an O vacancy with added Cl near the interface of SiO$_2$ on Si$_{0.75}$Ge$_{0.25}$(001) strained to Si (0.3 Å into the Si0.75Ge0.25 from interface 1) was studied in r²SCAN (remark: one site in one model; not checked against measurements), where its E$_{pass}$ (vs. Cl$_2$ molecules, E$_F$ at Si$_{0.75}$Ge$_{0.25}$ midgap, exothermic if negative) equals -1.42 eV and its energy of passivation by HCl with release of 1/2 H$_2$ (exothermic if negative), Fermi level at mid-gap of Si$_{0.75}$Ge$_{0.25}$ equals -0.45 eV.